orthorhombic Gd2TeO6 (P212121, no. 19); DFT-HSE06; calculated bandgap energy: 5.23 eV
hexagonal silicon pyrophosphate (P63/m, no. 176); DFT-HSE06; calculated bandgap energy: 8.27 eV
monoclinic Y7ScO12 (C2/c, no. 15); GW (G₀W₀@r2SCAN); calculated bandgap energy: 6.11 eV
chalcopyrite-type NaPN2; DFT-HSE06; calculated bandgap energy: 6.17 eV
NaSnSbTe3 (P3m1); DFT-HSE06; calculated bandgap energy: 0.75 eV
orthorhombic TiFe6Al6 (Immm, no. 71); DFT-r2SCAN; calculated bandgap energy: 0.00 eV
orthorhombic MnIrO4 (Cmmm, no. 65); DFT-HSE06; calculated bandgap energy: 0.00 eV
cubic RhZn7 (Fm-3m, no. 225); DFT-r2SCAN; calculated bandgap energy: 0.00 eV
Ba2CuF6 (Cmce); PBE0; calculated bandgap energy: 5.73 eV
In2AsP (P-4m2); r2SCAN+rVV10; calculated bandgap energy: 0.57 eV
cubic Ca3SbN (Pm-3m, no. 221); DFT-HSE06; calculated bandgap energy: 1.09 eV
monoclinic CaGeTe2 (Pm, no. 6); HSE06 with spin-orbit coupling; calculated bandgap energy: 1.13 eV
monoclinic Ga2Si2O7 (C2/c, no. 15); DFT-HSE06; calculated bandgap energy: 5.94 eV
orthorhombic Ba3Ti2O7 (Fmm2, no. 42); an optimally tuned hybrid with spin-orbit coupling; calculated bandgap energy: 4.27 eV
orthorhombic Na2AgAs (Cmcm, no. 63); DFT-HSE06; calculated bandgap energy: 1.24 eV
rhombohedral InGaAsP (R3m, no. 160); DFT-r2SCAN; calculated bandgap energy: 0.75 eV